First-principles data

Hf3Fe [Cmcm, orthorhombic] was studied in SG4, where its density of states within about 0.4 eV of the Fermi energy equals 1.174 states/eV per atom.

The point defect v(Ag)[0] (site 3 of 4) in Ag2Al [Cm, monoclinic] (36-atom supercell) was studied in r²SCAN+D4, where its density of states within about 0.4 eV of the Fermi energy equals 0.270 states/eV per atom.

Within PBEsol, the point defect Si(Ge) in VCo6Ge [P4/mmm, tetragonal] (1 out of 4) is found to have a density of states within about 0.4 eV of the Fermi energy of 1.271 states/eV per atom, an electron spin polarization in an energy window around EF of -34.54 %, a net spin magnetic moment per cell of 17.92 μ_B and a maximum site-projected spin moment of 1.467 μ_B.

The point defect As(P)[0] in Y8As4P3S [R-3m, rhombohedral] (32-atom supercell) was studied in mBEEF, where its density of states within about 0.4 eV of the Fermi energy equals 0.161 states/eV per atom.

Within r2SCAN, the point defect As(Si) (5-fold site) in Ba2Al4Si3Ge [C222, orthorhombic] (1 out of 9) is found to have a density of states within about 0.4 eV of the Fermi energy of 0.341 states/eV per atom.

Within HSE06, the point defect Pb(Si) in A15 V3Si (doped with 12.5% lead) is found to have a density of states within about 0.4 eV of the Fermi energy of 0.671 states/eV per atom.

Pd4Pt2AlIn [I4/mmm, tetragonal] was studied in r2SCAN, where its density of states within about 0.4 eV of the Fermi energy equals 0.717 states/eV per atom, its G_VRH equals 57.81 GPa, its polycrystalline Young's modulus (Hill) equals 157.5 GPa, its energy of mixing ΔE_mix (reference states: Pd6AlIn and Pt6AlIn, both in space group Fm-3m) equals -4.019 meV atom⁻¹, its Voigt-Reuss-Hill Poisson ratio ν_VRH equals 0.362 and its longitudinal acoustic velocity (polycrystalline average) equals 4.546 km s⁻¹.

The point defect Pd(Pt) (4-fold site) in YPt4Ga2Al [R-3m, rhombohedral] (1 out of 16) was studied in r2SCAN, where its density of states within about 0.4 eV of the Fermi energy equals 0.273 states/eV per atom.

Within HSE06, the point defect Sc(Hf) in HfPd6Al [P4/mmm, tetragonal] (1 out of 4) is found to have a density of states within about 0.4 eV of the Fermi energy of 0.356 states/eV per atom.

The point defect Pb(Mo) in TiWMo2Co12 [P-6m2, hexagonal] (1 out of 6) was studied in PBEsol, where its density of states within about 0.4 eV of the Fermi energy equals 1.040 states/eV per atom.

The point defect v(Cu)[0] in Co2NiCuAl4 [Amm2, orthorhombic] (32-atom supercell) was studied in TM, where its density of states within about 0.4 eV of the Fermi energy equals 0.490 states/eV per atom.

Within HSE12s, Au substituting for Zn in SrMg2Zn2Ge2 [R-3m] (1 in 8) (remark: doubtful) is found to have a density of states within about 0.4 eV of the Fermi energy of 0.185 states/eV per atom.

Within r2SCAN, Hf2Ti4In2C [I4/mmm] is found to have a density of states within about 0.4 eV of the Fermi energy of 0.910 states/eV per atom.

Within PBEsol, the point defect v(Zn)[0] in YSc2Zn [P4/mmm, tetragonal] (32-atom supercell) is found to have a density of states within about 0.4 eV of the Fermi energy of 1.346 states/eV per atom.

Within LAK, MnFePd4Al8 [P2/m] is found to have a density of states within about 0.4 eV of the Fermi energy of 0.336 states/eV per atom, an electron spin polarization in an energy window around EF of -12.63 % and a maximum site-projected spin moment of 3.581 μ_B.

CaCoMnGe2 [I-4m2, tetragonal] was studied in r2SCAN (remark: doubtful: the run may have ended in a false, metastable or unconverged electronic or spin state), where its density of states within about 0.4 eV of the Fermi energy equals 0.652 states/eV per atom and its electron spin polarization in an energy window around EF equals -18.38 %.